Computed values

Crystal  Case  Functional  Remark  Result
clean Pt(111)  reaction MoO2Cl2 → MoO2Cl* + Cl*, 1.07 nm² of surface per supercell  r2SCAN+rVV10  its electronic state is in doubt  Mo–Cl separation at the saddle point for the bond that breaks 3.73 angstrom; lower limit on the imaginary-mode wavenumber at the TS 55 cm⁻¹; zero-point energy correction to the transition-state energy relative to the separated reactants -0.01 eV
bare TiC(100)  reaction MoCl5 → MoCl4* + Cl*, 1.21 nm² cell  r2SCAN+rVV10  -  Mo–Cl separation at the saddle point for the bond that breaks 3.36 angstrom; lower limit on the imaginary-mode wavenumber at the TS 96 cm⁻¹; zero-point energy correction to the transition-state energy relative to the separated reactants 0.03 eV
Mo(110) whose terrace holds 0.9 Cl atoms per nm²  etch step *MoO2Cl + *Cl → MoO2Cl2(g) (the Mo is an adatom, and takes Cl from the terrace), periodic surface cell, 1.12 nm² in area  r2SCAN+rVV10  -  Mo-Cl separation at the saddle point (bond formed in the reaction) 2.81 angstrom; length of the shortest of 3 scissile Mo-Cl bonds in the transition-state geometry 2.59 angstrom; length of the longest of 3 scissile Mo-Cl bonds in the transition-state geometry 4.23 angstrom; lower bound on the imaginary-mode wavenumber of the transition state 69 cm⁻¹
clean Cu(111)  reaction MoCl5 → MoCl4* + Cl*, 0.88 nm² of surface per supercell  r2SCAN+rVV10  -  Mo–Cl separation at the saddle point for the bond that breaks 3.39 angstrom; lower limit on the imaginary-mode wavenumber at the TS 41 cm⁻¹; zero-point energy correction to the transition-state energy relative to the separated reactants -0.01 eV
clean Co(0001)  reaction MoCl3* → MoCl2* + Cl* (further dissociation; following MoCl5 → MoCl4* + Cl* and then MoCl4* → MoCl3* + Cl*; the grafted Mo is bonded to five Co of the surface), slab model with a 0.84 nm² lateral cell  r2SCAN+rVV10  the reference surface isn't in its lowest form  R(Mo-Cl) in the transition-state geometry, bond broken 2.96 angstrom; lower bound on ν‡ (imaginary mode, absolute value) 95 cm⁻¹
Si(100)-2×1:Cl, with a single Cl on every dimer atom  reaction Mo(CO)6 → Mo(CO)5* + CO, 1.18 nm² of surface per supercell  r2SCAN+rVV10  -  d_TS(Mo–Cl) of the bond formed in the reaction 3.23 angstrom; Mo–C separation at the saddle point for the bond that breaks 3.30 angstrom; lower limit on the imaginary-mode wavenumber at the TS 59 cm⁻¹; zero-point energy correction to the transition-state energy relative to the separated reactants -0.04 eV
bare W(110)  reaction MoCl5 → MoCl4* + Cl*, 1.13 nm² cell  r2SCAN+rVV10  -  Mo–Cl separation at the saddle point for the bond that breaks 2.69 angstrom; lower limit on the imaginary-mode wavenumber at the TS 71 cm⁻¹; zero-point energy correction to the transition-state energy relative to the separated reactants 0.00 eV
clean Rh(111)  reaction MoO2Cl* → MoO2* + Cl* (further dissociation; following MoO2Cl2 → MoO2Cl* + Cl*; the grafted Mo is bonded to three Rh of the surface), slab model with a 0.99 nm² lateral cell  r2SCAN+rVV10  r2SCAN+rVV10's magnetism here may be an artefact  R(Mo-Cl) in the transition-state geometry, bond broken 2.93 angstrom; lower bound on ν‡ (imaginary mode, absolute value) 110 cm⁻¹